Computed values

| Crystal | Symmetry | System | Theory | Remark | Result |
|---|---|---|---|---|---|
| wurtzite AlN | P63mc | Y on Al's site next to a vacancy of N, charge -2, spin 1/2, about Cs symmetry, nucleus: N with 4 Al at 1.86 to 1.94 Å, 4.19 Å from the atom with the most spin, mean of 2 alike | r²SCAN on HSE06 geometries | - | CQ(¹⁴N) -0.28 MHz; spin-up minus spin-down electron count in the atom's Voronoi cell 0.014 electrons |
| o-HfO2 | Pca2_1 | pair made of N incorporated on the O sublattice and N incorporated on the O sublattice, charge -1, spin 1/2, on the O site with 3 Hf at a mean 2.10 Å and the O site with 4 Hf at a mean 2.18 Å, about C1 symmetry, nucleus: N with 4 Hf at 2.08 to 2.17 Å, part of the defect, 2.77 Å from the atom with the most spin | r²SCAN on HSE06 geometries | this charge is never the stable one; the electron may be partly the host's own | CQ(¹⁴N) 1.23 MHz; spin-up minus spin-down electron count in the atom's Voronoi cell 0.071 electrons |
| BN | F-43m | Ni on B's site, charge 0, spin 3/2, about Td symmetry, nucleus: N with 3 B at 1.53 Å and 1 Ni at 1.79 Å, 1.79 Å from the atom with the most spin, mean of 4 alike | r²SCAN on HSE06 geometries | - | CQ(¹⁴N) -0.55 MHz; spin-up minus spin-down electron count in the atom's Voronoi cell 0.231 electrons |
| beta-Si3N4 | - | pair made of a Si-on-N antisite and Al incorporated on the Si sublattice, charge +1, spin 1/2, on the N site with 3 Si at a mean 1.73 Å, about C1 symmetry, nucleus: N with 2 Si at 1.68 to 1.71 Å and 1 Al at 1.79 Å, 2.67 Å from the atom with the most spin | DD-PBE0 on HSE06 geometries | this charge is never the stable one; the sign means little, as η is near 1 | CQ(¹⁴N) -1.05 MHz |
| wurtzite GaN | - | pair made of interstitial N and Sc incorporated on the Ga sublattice, charge +1, spin 1, about Cs symmetry, nucleus: N with 1 N at 1.26 Å, 1 Ga at 1.93 Å and 1 Sc at 2.12 Å, part of the defect and with the most spin | r²SCAN on HSE06 geometries | - | CQ(¹⁴N) -0.81 MHz; spin-up minus spin-down electron count in the atom's Voronoi cell 0.833 electrons |
| sinoite (Si2N2O) | - | pair made of Al incorporated on the Si sublattice and Al incorporated on the Si sublattice, charge -1, spin 1/2, about C1 symmetry, nucleus: N with 1 Si at 1.73 Å and 2 Al at 1.87 to 1.88 Å, with the most spin | r²SCAN on HSE06 geometries | - | CQ(¹⁴N) 5.24 MHz; spin-up minus spin-down electron count in the atom's Voronoi cell 0.786 electrons |
| alpha-Al2O3 | R-3c | F on O's site next to N on O's site, charge -1, spin 1/2, about C1 symmetry, nucleus: N with 4 Al at 1.83 to 1.90 Å, part of the defect, 3.24 Å from the atom with the most spin | r²SCAN on HSE06 geometries | this charge is never the stable one | CQ(¹⁴N) -0.62 MHz; spin-up minus spin-down electron count in the atom's Voronoi cell 0.022 electrons |
| rutile SnO2 | P4_2/mnm | pair made of N incorporated on the O sublattice and N incorporated on the O sublattice, charge 0, spin 1, about C2h symmetry, nucleus: N with 3 Sn at 2.10 to 2.11 Å, part of the defect and with the most spin, mean of 2 alike | r²SCAN on HSE06 geometries | - | CQ(¹⁴N) 4.25 MHz; spin-up minus spin-down electron count in the atom's Voronoi cell 0.919 electrons |
| cubic Y2O3 | Ia-3 | pair made of a vacant Y site and N incorporated on the O sublattice, charge 0, spin 1, on the Y site with 6 O at a mean 2.28 Å, about C1 symmetry, nucleus: N with 1 O at 1.26 Å and 2 Y at 2.70 to 2.75 Å, part of the defect and with the most spin | r²SCAN on HSE06 geometries | - | CQ(¹⁴N) 2.24 MHz; spin-up minus spin-down electron count in the atom's Voronoi cell 1.324 electrons |